{"compound": "V16ON", "space_group": "Cmmm", "method": "HSE06", "bulk modulus [GPa]": 229}
{"compound": "ScPd2AgGa2", "space_group": "P-3m1", "method": "PBEsol", "bulk modulus [GPa]": 127}
{"compound": "In2GaAs2Sb", "space_group": "P-3m1", "method": "PBEsol", "bulk modulus [GPa]": 67}
{"compound": "Co3CuAu4In4", "space_group": "P2/m", "method": "PET-OMat-S (machine-learned potential)", "bulk modulus [GPa]": 92}
{"compound": "Cu6InO8", "space_group": "Fm-3m", "method": "SevenNet-l3i5 (machine-learned potential)", "bulk modulus [GPa]": 140}
{"compound": "SrLa4Se5", "space_group": "I4/mmm", "method": "PBEsol", "bulk modulus [GPa]": 70}
{"compound": "SrPb2SnO", "space_group": "P4/mmm", "method": "SevenNet-l3i5 (machine-learned potential)", "bulk modulus [GPa]": 47}
{"compound": "TiNi5", "space_group": "F-43m", "method": "SevenNet-l3i5 (machine-learned potential)", "bulk modulus [GPa]": 228}
{"compound": "Co3GaAl2In", "space_group": "C2/m", "method": "SevenNet-l3i5 (machine-learned potential)", "bulk modulus [GPa]": 147}
{"compound": "Mg3ZnO4", "space_group": "Cmmm", "method": "MACE-MPA-0 (machine-learned potential)", "bulk modulus [GPa]": 154}
{"compound": "Y2Ir4RhB4", "space_group": "Fmmm", "method": "PBEsol", "bulk modulus [GPa]": 223}
{"compound": "Zr3RuLiZn", "space_group": "I4/mmm", "method": "r2SCAN", "bulk modulus [GPa]": 111}
{"compound": "HfZrTi6Mn4", "space_group": "I4/mmm", "method": "PET-OMat-S (machine-learned potential)", "bulk modulus [GPa]": 124}
{"compound": "RhPt4", "space_group": "I4/m", "method": "SevenNet-l3i5 (machine-learned potential)", "bulk modulus [GPa]": 238}
{"compound": "Cr2HfZrN4", "space_group": "R3m", "method": "MACE-MPA-0 (machine-learned potential)", "bulk modulus [GPa]": 225}
{"compound": "Ca4Sn2S3O5", "space_group": "Pm", "method": "MACE-MPA-0 (machine-learned potential)", "bulk modulus [GPa]": 75}
{"compound": "ZrTi3Co4Ni4Zn4", "space_group": "I222", "method": "SevenNet-0 (machine-learned potential)", "remark": "doubtful: it relaxed to a cell whose proportions differ from the given one's by over 8%", "bulk modulus [GPa]": 164}
{"compound": "TiTaNb3C4", "space_group": "Cm", "method": "PET-OMat-S (machine-learned potential)", "bulk modulus [GPa]": 233}
{"compound": "FeAlGe", "space_group": "P4/nmm", "method": "PBEsol", "bulk modulus [GPa]": 143}
{"compound": "Cu4Al4S4TeSe3", "space_group": "Pm", "method": "PET-MAD-S 1.6 (machine-learned potential)", "bulk modulus [GPa]": 68}
{"compound": "VMoIr10", "space_group": "Imm2", "method": "SevenNet-0 (machine-learned potential)", "bulk modulus [GPa]": 316}
{"compound": "Pd7Sn4Pb4", "space_group": "Pm", "method": "PET-MAD-S 1.6 (machine-learned potential)", "bulk modulus [GPa]": 81}
{"compound": "Cr3Rh5", "space_group": "Amm2", "method": "r2SCAN", "remark": "doubtful", "bulk modulus [GPa]": 183}
{"compound": "Hf2PdAu3", "space_group": "P4mm", "method": "PBEsol", "bulk modulus [GPa]": 182}